According to RPBE on rescaled r2SCAN geometries, a freestanding 0.63 nm thick membrane with (100) surface orientation, made of Cu$_3$Al [Pmmn] (3 atomic layers, a and b labelled so that a is the shorter) (remark: not checked against measurements) has an E − E$_{bulk}$ per atom at 0 K of 0.276 eV/atom and an excess energy per unit nominal surface area at 0 K of 1.10 J m-2.
At the HISS level, silicon substituting for hafnium near the interface of amorphous HfO$_2$ on amorphous SiO$_2$ (0.3 Å into the amorphous HfO2 from interface 2, at a site bonded to 7 O, Fermi level at the VBM of amorphous HfO2, against Si and hcp Hf) (remark: one site in one model; a hybrid's energy for a metal is a doubtful reference; not checked against measurements) shows a defect formation energy in charge state -2 of 14.50 eV.
According to r2SCAN+rVV10, Pca2₁ ZrO$_2$ with 3.12% Zn on cation sites, compensated by vacancies on 1.56% of O sites (film orientation (111), biaxial strain -2%, one Zr$_{31}$ZnO$_{63}$ SQS, switching path: uniform, via tetragonal) has a mean anion displacement between the two polarization states, relative to the cations of 0.556 Å and a Z* of an anion averaged over its travel of -1.98 e.
At the r2SCAN meta-GGA level, an O atom (bonded to 1 In and 3 Zn; 3.25 Å from the defect) at an O vacancy with two H 4.3 Å away (charge 0; as two H on metals; the missing O was bonded to 4 In; the metals nearest to the vacant site are In at 2.2 Å, In at 2.7 Å, In at 2.7 Å, In at 2.9 Å and Zn at 3.0 Å) in amorphous InZnO_x (In/Zn = 1/2) (remark: not checked against measurements; a learned potential made the glass; includes a lasting rearrangement of the glass; with the core hole its sign may differ) shows an O 1s binding energy shift without final-state effects, relative to the O average in the defect-free film of 0.29 eV and an initial-state O 1s core-level binding energy shift relative to the same atom in the defect-free structure of -0.03 eV.
According to r2SCAN+rVV10, a single adsorbed manganese atom on (111)-oriented rhodium strained 3% in biaxial tension (remark: not checked against measurements; the slab's magnetism may be an artefact) has an E$_a$ for hopping along the fast-diffusion direction of 0.127 eV.
According to harmonic transition-state theory on r2SCAN+rVV10//rev-vdW-DF2, bond scission in SiH$_3$CH$_2$CHCH$_2$* to give CH$_2$CHCH$_2$* and SiH$_3$* on NiSi(010) with a mixed Ni–Si termination (axis convention b < a < c) (remark: the same calculation in rev-vdW-DF2 missed its lab check on barriers; a much lower path may exist) has a log10 of the rate constant of the forward reaction in s⁻¹ at 200 °C of -4.1, a log10 of the rate constant of the forward reaction in s⁻¹ at 300 °C of -0.9, a log10 of the rate constant of the forward reaction in s⁻¹ at 400 °C of 1.3 and a log10 of the reaction probability per gas-surface collision at 300 °C of 0.0.
At the PBE0-D3(BJ)/SMD//B3LYP-D4 level, the aqueous cleavage of the Si-O bond of Si(OH)3-OSi(CH3)3 (a cluster model of a silylated oxide or low-k film) by HF (3 further explicit waters, etchant at 1 mol/L, associative path) (remark: this method missed its lab check; in ωB97M-V/SMD it lies below a neighboring minimum, so is no barrier from that side) shows a Gibbs free energy change from the isolated reactants to the second transition state (hydrogen transfer) at 25 °C of 46.0 kJ/mol.
At the DD-PBE0 on HSE06 geometries level, Ru on Ti's site in rutile TiO2 [P42/mnm] (charge +1, spin 3/2, about D2h symmetry, nucleus: Ti with 6 O at 1.93 to 2.02 Å, 3.59 Å from the atom with the most spin, mean of 4 alike) shows a Voronoi spin population of the atom of 0.008 electrons.
According to r2SCAN+rVV10, α-quartz SiO$_2$(0001) slab with 9.7 F per nm² and 2.8 adsorbed HF per nm² (simulation cell with a 1.44 nm² cross-section parallel to the surface) (remark: a rebuilt layer, which a real surface needn't reach; from a provisional projection) has a H-O ICOHP (avg.), added H attached to 1 O of -9.26 eV and a mean hydrogen–oxygen bond order (ICOBI) for added hydrogen bound to 1 O of 0.77.
At the r2SCAN ΔSCF level, a Li$_{\mathrm{Zn}}$-Li$_{\mathrm{Zn}}$ pair in cubic zinc monoselenide (charge 0, atom: Se with 1 Se at 2.45 Å, 1 Li at 2.52 Å and 2 Zn at 2.52 Å, 2.5 Å from the defect) (remark: such values missed their lab check, which had only other elements; less sure, as charge may have moved towards the hole) shows an E$_B$(Se 3d) − E$_B$(Se 3d, perfect crystal) of 0.64 eV and a final-state term of the Se 3d CLS (referenced to the defect-free bulk) of -0.28 eV.
At the r2SCAN meta-GGA level, Y on Al's site in TiAl3 [I4/mmm] (the lowest of the inequivalent sites) shows a net Bader charge of yttrium of 1.08 e, a local magnetic moment on Y of 0 μB, a relaxation volume of 15.6 Å³, a d$_{min}$(Y-Ti) of 2.87 Å and a d$_{min}$(Y-Al) of 2.95 Å.
At the BEEF-vdW on rev-vdW-DF2 geometries level, an ordered monolayer of the phosphonic acid C6H2F5O3P (R-PO(OH)2 → RPO3H* + ½ H2, R = pentafluorophenyl) on bare (110)-oriented molybdenum surface (coverage 4.09 molecules nm⁻², 2 per surface cell) (remark: this kind of calculation missed its lab check; such changes were mostly too negative) shows a work function shift ΔΦ on coating of -0.59 eV.
At the HSE06 ΔSCF on r2SCAN geometries level, an O atom (of a hydroxyl; neighbours Zn at 2.04 Å (which has 4 O), Zn at 2.06 Å (4 O), In at 2.47 Å (6 O); H at 0.989 Å; 0.99 Å from the defect) at interstitial H (charge +1; as a hydroxyl; nearest metals Zn at 2.4 Å, Zn at 2.4 Å, Zn at 2.5 Å, In at 2.7 Å and Zn at 2.7 Å) in amorphous InZnO_x (In/Zn = 1/5) (remark: a learned potential made the glass; without the cell's charged background, about 0.2 eV higher per unit of positive charge) shows a ΔBE(O 1s) relative to the O mean in the defect-free film of 1.16 eV.
At the r2SCAN meta-GGA level, a Zn atom (bonded to 4 O; 3.22 Å from the defect) at an O vacancy (charge +2; the missing O was bonded to 2 In and 2 Zn; nearest metals Zn at 2.1 Å, Zn at 2.5 Å, In at 2.5 Å, Zn at 2.9 Å and In at 2.9 Å) in amorphous InZnO_x (In/Zn = 1/3) (remark: such values missed their lab check; a learned potential made the glass; includes a lasting rearrangement of the glass) shows a ⁶⁷Zn quadrupole coupling constant (C_Q) of -15.6 MHz and a quadrupolar asymmetry of 0.75.
According to r2SCAN+rVV10 with HSE06 band edges, Si$_{\mathrm{i}}$ in orthorhombic diantimony triselenide [Pnma] (remark: a lower state may be missing) has a (2+/4+) CTL above the VBM of 0.44 eV, a (2+/4+) CTL below the CBM of 0.97 eV, a (0/2+) CTL above the VBM of 1.32 eV and a (0/2+) CTL below the CBM of 0.09 eV.
According to HSE06 on r2SCAN geometries, an O atom (bonded to 4 Zn at 1.92 to 2.02 Å) in a-InGaZnO (In:Ga:Zn = 1:1:2) (quenched structure 7, no defects) (remark: such values missed their lab check; a learned potential made the glass) has an electric quadrupole coupling constant C_Q of the O-17 nucleus of -2.12 MHz.